Simulation summary

| formula | case | theory | remark | harmonic freq. (intensity-weighted avg.) [cm^-1] |
|---|---|---|---|---|
| α-cristobalite SiO2(101) with 4.9 single silanols per nm² | band of the scissor of CH2 bonded to C and N (mixed with the antisymmetric deformation of CH3 bonded to C; 5 modes per cell) at the reacting site after the step O-H* + Hf(NEt2)4 → O-Hf(NEt2)3* + HNEt2, 1.6 nm² cell | rev-vdW-DF2 | such values missed their lab check in r2SCAN+rVV10; the product may have lower forms | 1445 |